Al<sub>5</sub>PSb<sub>4</sub> in I-4 was studied in r2SCANh, where its calculated E<sub>g</sub> equals 1.9 eV. Within DFT-r2SCAN, RbCuWO4 in I-4 (-3% biaxial strain in the (001) plane) is found to have a calculated E<sub>g</sub> of 1.9 eV. Within PBEsol+DMFT, K<sub>2</sub>MnGeF<sub>6</sub> in R-3 (+2% (0001) biaxial strain) is found to have a calculated E<sub>g</sub> of 5.1 eV. Y3ScO6 in R-3 was studied in DFT-HSE06, where its calculated E<sub>g</sub> equals 6.2 eV.